Simulation summary

Compound & Symmetry & System & Theory & Remark & Result \\
\hline
Ba1 Ca1 Cd1 Sb2 & Cmc2₁ & - & r2SCAN+D3(BJ) & - & calculated band-gap energy 0.62 eV \\
In1 Sc1 Se2 & P3̄m1 & - & DFT-LDA & without LO-TO splitting & highest Γ-point phonon frequency 279 cm^-1 \\
S2 Se4 Ta1 Ti2 & Cm & fixed TaSn₂S₂Se₄ cell & rVV10 & - & magnetization M 0.11 μB per atom \\
orthorhombic IrSi & - & (001) plane strained biaxially by +1% & BLYP & - & calculated band-gap energy 0.00 eV \\